DFT results

Fe (Im-3m), C migration by the interstitial mechanism, ferromagnetic, under 1 bar each of CH4 and H2, as if the solution stayed dilute and no compound formed by RPBE + harmonic transition-state theory (remark: this method missed its lab check on diffusivities) => log10 permeability in atoms/(m·s) at 100 °C -5.5, log10 permeability in atoms/(m·s) at 400 °C 9.4